* KNaPrNbO5 (P4/nmm): r²SCAN electronic dielectric constant 3.37, vibrational part of the static dielectric constant 9.49, index of refraction 1.84, linear birefringence 0.059, sub-bandgap reflectance 0.087, high-frequency polarizability α∞ 14.5 Å³ per formula unit
* Rb2S3 (Cmc21, No. 36): r²SCAN and r²SCAN+rVV10 electronic dielectric constant 3.66, vibrational part of the static dielectric constant 2.67, index of refraction 1.91, linear birefringence 0.309, sub-bandgap reflectance 0.098, high-frequency polarizability α∞ 16.5 Å³ per formula unit